Calculated properties

* ZrNbAg2Ge4 (#99): r2SCAN Zr 4d projected DOS at the Fermi level (states/eV per Zr atom) 0.41, Nb 4d projected DOS at the Fermi level (states/eV per Nb atom) 0.46, Ag 4d projected DOS at the Fermi level (states/eV per Ag atom) 0.035, Ge 4s projected DOS at the Fermi level (states/eV per Ge atom) 0.024, Ge 4p projected DOS at the Fermi level (states/eV per Ge atom) 0.19
* Ta3Cr3N (#227): r2SCAN Ta 5d projected DOS at the Fermi level (states/eV per Ta atom) 0.45, Cr 3d projected DOS at the Fermi level (states/eV per Cr atom) 0.85, N 2p projected DOS at the Fermi level (states/eV per N atom) 0.055
* Ba3Au3In (C2/m): r2SCAN Ba 5d projected DOS at the Fermi level (states/eV per Ba atom) 0.71, Au 5d projected DOS at the Fermi level (states/eV per Au atom) 0.052, In 5s projected DOS at the Fermi level (states/eV per In atom) 0.053, In 5p projected DOS at the Fermi level (states/eV per In atom) 0.84
* Ni9Sn2Sb (#123): r2SCAN Ni 3d projected DOS at the Fermi level (states/eV per Ni atom) 0.34, Sn 5s projected DOS at the Fermi level (states/eV per Sn atom) 0.003, Sn 5p projected DOS at the Fermi level (states/eV per Sn atom) 0.15, Sb 5s projected DOS at the Fermi level (states/eV per Sb atom) 0.006, Sb 5p projected DOS at the Fermi level (states/eV per Sb atom) 0.27